First-principles data

gaseous HfCl(OMe)3 (name: chlorotrimethoxohafnium) was studied in PBE0-D3(BJ)//ωB97X-D3(BJ) (remark: not checked against measurements; the ion is at best metastable), where its VDE (anion) equals 1.70 eV.